Simulation summary

| Crystal | Space group | Case | Theory | E_f [eV] |
|---|---|---|---|---|
| Ca3MgIn12 | P4/mmm | neutral Ca vacancy (site 1 of 2), 32-atom cell, from the pure elements | SevenNet-l3i5 (machine-learned potential) | 1.7 |